GLLB-SC gives AuScO2 (space group P63/mmc) (+3% biaxial strain in the (0001) plane) an electron band mass of 0.71 m_0.